Simulation summary

When the reaction MoCp(CO)3* → Mo(CO)3* + (Cp)* on Mo(110) is calculated with harmonic transition-state theory on r2SCAN+rVV10//rev-vdW-DF2 (remark: the same calculation in rev-vdW-DF2 missed its lab check on barriers; DFT didn't follow the whole path), the log10 of the forward rate constant in s⁻¹ (200 °C) is -15.0, the log10 of the forward rate constant in s⁻¹ (300 °C) is -10.1, the log10 of the forward rate constant in s⁻¹ (400 °C) is -6.6 and the log10 of the backward rate constant in s⁻¹ (300 °C, per site at unit coverages) is -9.0.
We ran r2SCAN + Boltzmann transport with a constant relaxation time on PtZrGe [No. 62] (r2SCAN structure, axes b < a < c) (remark: this method missed its lab check on Hall coefficients for a constant mean free path; its Fermi surface is small, so slight doping could change this greatly) and found that its ordinary weak-field Hall coefficient at 295 K (negative if electron-like) (field along a) is -215 ×10⁻¹⁰ m³/C, its ordinary weak-field Hall coefficient at 295 K (negative if electron-like) (field along b) is 40.5 ×10⁻¹⁰ m³/C, its ordinary weak-field Hall coefficient at 295 K (negative if electron-like) (field along c) is 120 ×10⁻¹⁰ m³/C and its ordinary weak-field Hall coefficient at 295 K (negative if electron-like) (averaged over directions) is -18.3 ×10⁻¹⁰ m³/C.
When the gas-phase dissociative electron attachment e⁻ + Mo(NtBu)2Me2 → Mo(NtBu)Me2 + NtBu⁻ is calculated with B2GP-PLYP-D3(BJ)//ωB97X-D3(BJ) (remark: not checked against measurements; the double hybrid and the other functionals disagree), the thermochemical threshold energy at 0 K is 5.50 eV.
When Ru_1 on Ni(111) is calculated with transition-state theory on RPBE (remark: the same calculation in r2SCAN+rVV10 missed its lab check on barriers; only a scale, as the barrier is under 3 kT), the rate per path of hopping in the easiest direction (25 °C) is 1.1e+11 s⁻¹, the rate per path of hopping in the easiest direction (100 °C) is 2e+11 s⁻¹, the rate per path of hopping in the easiest direction (250 °C) is 3.9e+11 s⁻¹ and the rate per path of hopping in the easiest direction (400 °C) is 5.7e+11 s⁻¹.